Simulation summary

trigonal MgCd3Zn2Te6 (space group #156), +2% biaxial strain in (0001), no Poisson relaxation | GGA-PBEsol (remark: doubtful) | strain energy per atom: 6.968 meV per atom